First-principles data

HSE06 on r²SCAN geometries run on amorphous InGaZnO4, H atom (neighbours Ga at 1.79 Å (which has 4 O), Zn at 1.88 Å (3 O); nearest O at 2.63 and 2.64 Å) at an O vacancy holding one H (charge +1; as H on metal; the missing O was bonded to 1 In, 2 Ga and 1 Zn; nearest metals Ga at 1.9 Å, Zn at 2.1 Å, In at 2.3 Å, Ga at 2.5 Å and Ga at 2.9 Å) (remark: such values missed their lab check, which had only other elements; a learned potential made the glass) finished: quadrupole coupling C_Q of ²H = 0.040 MHz, field-gradient asymmetry η = 0.41